DFT results

Crystal  System  Theory  Remark  Energy difference ΔE with respect to the equivalent polar-film capacitor [meV per formula unit]  Interfacial and field component of the energy relative to the capacitor with a polar film [J/m^2]
zero-bias (short-circuit) capacitor with Rh(110) contacts on both faces of a P42/nmc ZrO₂(100) layer  8 cation planes thick, polar-phase lattice imposed, pseudocubic Miller indices, fourfold axis in the interface plane along the polar phase's long axis, fcc rhodium strained to the film, atomically sharp single-domain model  LDA on r2SCAN+rVV10 geometries  not checked against measurements  55  0.21